Calculated properties

Hf$_2$SiGe in Amm2
functional: LAK
D(E) averaged from about 0.2 eV below to about 0.2 eV above E$_F$: 0.261 states/eV per atom